DFT results

Task: estimate the N12-SX result for ordered Hf0.5Ti0.5S0.5Se1.5 (Pm).
Answer: calculated direct band gap 0.747 eV

Task: estimate the r2SCAN0 result for ordered CuIn0.5Al0.5S1.5Te0.25Se0.25 (P1) (at 0.5 GPa).
Answer: calculated direct band gap 2.797 eV

Task: estimate the HSE06 result for KBaP (F-43m) (ε_biax = -1.2% in the (110) plane).
Answer: calculated direct band gap 2.001 eV, E(ε) − E(0) 1.645 meV/atom and average in-plane normal stress (+ tensile, − compressive) -0.565 GPa

Task: estimate the AK13 result for CaZrN2O8 (P-3).
Answer: calculated direct band gap 3.756 eV

As measured, CaO (phase not stated) at ambient pressure has a smallest direct gap of 6.93 eV (85 K, from exciton states).
Task: estimate the AM05 result for CaO (Pm-3m) (at 2 GPa).
Answer: calculated direct band gap 3.006 eV

Q: What does optPBE-vdW give for LaAuSe2 (Pc) (constrained to the LaAuS2 lattice) (remark: doubtful: a control may not isolate what it is meant to, or may not be quite as described)?
A: The calculated direct band gap is 1.627 eV.

Task: estimate the rev-vdW-DF2 result for zinc thiogallate (P-3m1).
Answer: calculated direct band gap 0.575 eV

Q: What does HSE06 give for barium nickelate (P6_3mc) (ε_biax = +1% in the (10-10) plane)?
A: The calculated direct band gap is 3.144 eV.